Computed values

When Nb11Fe in Immm is calculated with HSE06, the density of states within about 0.4 eV of the Fermi energy is 0.887 states/eV per atom.

When InGa4AlNSb5 in Cm is calculated with rev-vdW-DF2, the density of states within about 0.4 eV of the Fermi energy is 0.163 states/eV per atom.

When CaY2Cu2Au in I4mm is calculated with HSE06, the density of states within about 0.4 eV of the Fermi energy is 0.529 states/eV per atom.

We ran HSE12s on Sc8Zr2ZnHg in I4/mmm ([110] axis strained uniaxially by +1%) and found that its density of states within about 0.4 eV of the Fermi energy is 1.025 states/eV per atom, its ΔE vs. the undeformed cell is 0.582 meV per atom and its uniaxial stress σ (positive in tension) is 0.848 GPa.

When Hf2ZrGa3Al6 in Fmmm (+1.6% biaxial strain in the (001) plane, other dimensions held) is calculated with optB88-vdW, the density of states within about 0.4 eV of the Fermi energy is 0.323 states/eV per atom.

When Ti6C3N2 in C2/m is calculated with r2SCAN, the density of states within about 0.4 eV of the Fermi energy is 0.343 states/eV per atom.

When AlB2-type YB2 in P6/mmm is calculated with BEEF-vdW, the density of states within about 0.4 eV of the Fermi energy is 0.337 states/eV per atom.

We ran HSE06 on ZnWSe4 in C2/c (remark: doubtful: the average over energy may be far from the value at the Fermi level itself, and can even change the other way) and found that its density of states within about 0.4 eV of the Fermi energy is 0.176 states/eV per atom.

When Nb4Rh4Sn3Sb in P-43m (+1% (111) biaxial strain) is calculated with r2SCAN, the density of states within about 0.4 eV of the Fermi energy is 0.888 states/eV per atom, the ΔE vs. the undeformed cell is 3.143 meV per atom and the ⟨σ∥⟩ (tension positive) is 2.532 GPa.

We ran SCAN+rVV10 on Hf2SiGe in Pmn21 and found that its density of states within about 0.4 eV of the Fermi energy is 0.240 states/eV per atom and its energy relative to the composition-weighted average of HfGe and HfSi in their Pnma forms is 11.28 meV per atom.

We ran PBEsol+U on GdFe2Si2 in I4/mmm and found that its density of states within about 0.4 eV of the Fermi energy is 0.934 states/eV per atom and its maximum spin magnetic moment on a single atom is 6.898 μ_B.

When SrNiGe3 in Fmm2 is calculated with r2SCAN, the density of states within about 0.4 eV of the Fermi energy is 0.324 states/eV per atom and the largest normal-mode wavenumber at the simulation cell's Brillouin-zone center is 236.0 cm⁻¹.

We ran PBEsol on La4AuAl in P4/mmm and found that its density of states within about 0.4 eV of the Fermi energy is 1.055 states/eV per atom.

When BaTi2As2O in P4/mmm is calculated with HISS, the density of states within about 0.4 eV of the Fermi energy is 0.333 states/eV per atom.

When Mg3HfTi2Zr3Pd3 in Cmm2 is calculated with HSE06, the density of states within about 0.4 eV of the Fermi energy is 0.470 states/eV per atom and the energy relative to the composition-weighted average of MgHfZrPd and MgTiZrPd in their P4mm forms is 13.05 meV per atom.

When Sn3Si4Ge7 in R3m is calculated with LDA, the density of states within about 0.4 eV of the Fermi energy is 0.072 states/eV per atom.

When FeSi2 in P4/mmm is calculated with LAK, the density of states within about 0.4 eV of the Fermi energy is 0.367 states/eV per atom.

We ran HSE06 on Ni5Sn in Cmmm and found that its density of states within about 0.4 eV of the Fermi energy is 0.298 states/eV per atom, its spin polarization P close to the Fermi level is -16.94 % and its maximum spin magnetic moment on a single atom is 0.945 μ_B.

We ran r2SCAN on Ti4Zr3VGe4 in I-42m and found that its density of states within about 0.4 eV of the Fermi energy is 0.810 states/eV per atom and its largest normal-mode wavenumber at the simulation cell's Brillouin-zone center is 291.8 cm⁻¹.

When TbMnCoSi2 in I-4m2 is calculated with r2SCAN, the density of states within about 0.4 eV of the Fermi energy is 1.047 states/eV per atom, the spin polarization P close to the Fermi level is -47.20 % and the maximum spin magnetic moment on a single atom is 5.892 μ_B.

We ran WC on Ti2CuAl9 in P-3m1 and found that its density of states within about 0.4 eV of the Fermi energy is 0.421 states/eV per atom.

When Mg3AlB8 in P6/mmm is calculated with r2SCAN, the density of states within about 0.4 eV of the Fermi energy is 0.167 states/eV per atom, the arithmetic mean of the Voigt and Reuss shear moduli is 135.9 GPa, the modulus of elasticity (Hill average) is 320.2 GPa, the elastic stiffness constant C11 is 512.6 GPa, the elastic stiffness constant C12 is 60.79 GPa and the elastic stiffness constant C13 is 12.48 GPa.

We ran r2SCAN on Cu2Sb-type MnAlGe in P4/nmm and found that its density of states within about 0.4 eV of the Fermi energy is 0.340 states/eV per atom, its spin polarization P close to the Fermi level is 32.95 % and its maximum spin magnetic moment on a single atom is 2.583 μ_B. Experimentally, it has an ordered moment of 1.7 μB (Cu2Sb type, for Mn, M(I) site).

When V2MnIr3 in P4/mmm is calculated with HISS, the density of states within about 0.4 eV of the Fermi energy is 0.348 states/eV per atom, the spin polarization P close to the Fermi level is 93.58 % and the maximum spin magnetic moment on a single atom is 4.310 μ_B.

We ran LDA on Ir2Ni4In2BC in I4/mmm and found that its density of states within about 0.4 eV of the Fermi energy is 0.504 states/eV per atom and its energy relative to the composition-weighted average of IrNi2InB and IrNi2InC in their P4/mmm forms is -0.623 meV per atom.

We ran r2SCAN on δ-TiCu in P4/mmm (remark: doubtful: the cells may be in different spin or electronic states, so their differences needn't come from the stated change) and found that its density of states within about 0.4 eV of the Fermi energy is 1.136 states/eV per atom.

When Fe3GaPb2 in P6/mmm is calculated with LAK, the density of states within about 0.4 eV of the Fermi energy is 0.457 states/eV per atom and the maximum spin magnetic moment on a single atom is 2.768 μ_B.

We ran rev-vdW-DF2 on CuAgBr2Cl2 in C2 (remark: not the ground state) and found that its density of states within about 0.4 eV of the Fermi energy is 0.663 states/eV per atom and its maximum spin magnetic moment on a single atom is 0.000 μ_B.

We ran r2SCAN on NbRu in Cmmm and found that its density of states within about 0.4 eV of the Fermi energy is 0.903 states/eV per atom and its largest normal-mode wavenumber at the simulation cell's Brillouin-zone center is 237.9 cm⁻¹.

When BaYLi2 in P4/mmm is calculated with WC, the density of states within about 0.4 eV of the Fermi energy is 1.303 states/eV per atom.

When LaRh2Zn3 in P6/mmm is calculated with PBEsol, the density of states within about 0.4 eV of the Fermi energy is 0.563 states/eV per atom.

We ran r2SCAN on Ni3PdCd8 in Pm-3m (remark: doubtful) and found that its density of states within about 0.4 eV of the Fermi energy is 0.428 states/eV per atom.